Simulation summary

| crystal | system | functional | remark | bond dissociation energy at 0 K [eV] |
|---|---|---|---|---|
| gas-phase dissociation Ti(NMe2)2(OH)2 → Ti(NMe2)(OH)2 + NMe2 | - | r²SCAN-D4//ωB97X-D3(BJ) | not checked against measurements | 3.09 |
| gas-phase dissociation Ti(NH2)2(NMe2)2 → Ti(NH2)(NMe2)2 + NH2 | - | PBE0-D3(BJ)//ωB97X-D3(BJ) | not checked against measurements | 3.64 |
| the gas-phase dissociation Ru(CO)4(NH3) → Ru(CO)3(NH3) + CO | - | B2GP-PLYP-D3(BJ)//ωB97X-D3(BJ) | not checked against measurements | 1.18 |
| gas-phase dissociation LaCl2(OMe) → LaCl(OMe) + Cl | - | ωB97M-V//ωB97X-D3(BJ) | not checked against measurements | 5.41 |
| gas-phase dissociation AcOnBu → nBu + OAc | parent molecule: butyl acetate | ωB97M-V//ωB97X-D3(BJ) | not checked against measurements | 3.86 |
| the gas-phase dissociation SiCl2(SMe2) → SiCl(SMe2) + Cl | - | B2GP-PLYP-D3(BJ)//ωB97X-D3(BJ) | not checked against measurements | 4.24 |
| unimolecular gas-phase decomposition of LaH2(NH2) to LaH2 + NH2 | - | B2GP-PLYP-D3(BJ)//ωB97X-D3(BJ) | not checked against measurements | 4.15 |
| gas-phase dissociation VMe2 → VMe + CH3 | - | PBE0-D3(BJ)//ωB97X-D3(BJ) | not checked against measurements | 2.35 |
| removal of one chlorine atom from an isolated CrO2Cl2 molecule to leave CrO2Cl | - | CCSD(T)//ωB97X-D3(BJ) | not checked against measurements; some of this molecule's thresholds have a large triples correction; spin-contaminated | 3.44 |
| gas-phase dissociation AlMe2(OSiH3) → AlMe2 + SiH3O | - | B2GP-PLYP-D3(BJ)//ωB97X-D3(BJ) | not checked against measurements | 5.96 |
| removal of one fluorine atom from an isolated RuF2(OH) molecule to leave RuF(OH) | - | ωB97M-V//ωB97X-D3(BJ) | not checked against measurements | 3.52 |
| the gas-phase dissociation Co(CO)(NO)(OH2) → Co(NO)(OH2) + CO | - | PBE0-D3(BJ)//ωB97X-D3(BJ) | not checked against measurements | 1.56 |